| crystal | space group | system | theory | remark | result |
|---|---|---|---|---|---|
| orthorhombic CaPtGe₂ | #71 | crystal structure from r²SCAN, cell edges a, b, c in order of increasing length | LAK | - | Sharvin conductance per unit area through the (001) plane 0.285 ×10¹⁵ S/m²; Sharvin conductance per unit area through the (100) plane 0.433 ×10¹⁵ S/m²; Sharvin conductance per unit area through the (010) plane 0.225 ×10¹⁵ S/m²; Sharvin conductance per unit area through the (110) plane 0.395 ×10¹⁵ S/m²; Sharvin conductance per unit area through the (101) plane 0.426 ×10¹⁵ S/m²; Sharvin conductance per unit area through the (011) plane 0.248 ×10¹⁵ S/m² |
| Ba2Bi3 | Immm | r2SCAN structure, axes a < b < c | HSE06 | without dispersion, so weakly bound layers or chains may lie too far apart | Sharvin conductance per unit area through the (111) plane 0.286 ×10¹⁵ S/m² |
| B2 ruthenium monoaluminide | #221 | - | PBEsol | not checked against measurements | Sharvin conductance per unit area through the (001) plane 1.28 ×10¹⁵ S/m²; Sharvin conductance per unit area through the (110) plane 1.37 ×10¹⁵ S/m²; Sharvin conductance per unit area through the (111) plane 1.39 ×10¹⁵ S/m²; orientation-averaged ballistic conductance per unit area 1.36 ×10¹⁵ S/m² |
| MgAg2Zn | Fm-3m | r2SCAN structure | HSE06 | - | Sharvin conductance per unit area through the (001) plane 0.853 ×10¹⁵ S/m²; Sharvin conductance per unit area through the (110) plane 0.838 ×10¹⁵ S/m²; Sharvin conductance per unit area through the (111) plane 0.879 ×10¹⁵ S/m² |
| Sc3RuC4 | Immm | r2SCAN structure, axes a < b < c | HSE06 | the lattice has imaginary phonons at 295 K in one or more functionals | Sharvin conductance per unit area through the (111) plane 0.336 ×10¹⁵ S/m² |
| cubic Cd₃In | #221 | - | r2SCAN | not checked against measurements; the lattice has imaginary phonons at 295 K in one or more functionals | Sharvin conductance per unit area through the (001) plane 0.883 ×10¹⁵ S/m²; Sharvin conductance per unit area through the (110) plane 0.876 ×10¹⁵ S/m²; Sharvin conductance per unit area through the (111) plane 0.863 ×10¹⁵ S/m²; orientation-averaged ballistic conductance per unit area 0.873 ×10¹⁵ S/m² |
| C15 Laves phase BaPt₂ | - | r2SCAN lattice parameters and atomic positions | HSE06 | - | Sharvin conductance per unit area through the (001) plane 0.255 ×10¹⁵ S/m²; Sharvin conductance per unit area through the (110) plane 0.255 ×10¹⁵ S/m²; Sharvin conductance per unit area through the (111) plane 0.250 ×10¹⁵ S/m² |
| AlB2-type MgB2 | P6/mmm | - | TASK | not checked against measurements | Sharvin conductance per unit area through the (0001) plane 0.634 ×10¹⁵ S/m²; Sharvin conductance per unit area through the (101̄0) plane 0.820 ×10¹⁵ S/m²; Sharvin conductance per unit area through the (112̄0) plane 0.833 ×10¹⁵ S/m²; Sharvin conductance per unit area through the (101̄1) plane 0.778 ×10¹⁵ S/m²; orientation-averaged ballistic conductance per unit area 0.782 ×10¹⁵ S/m² |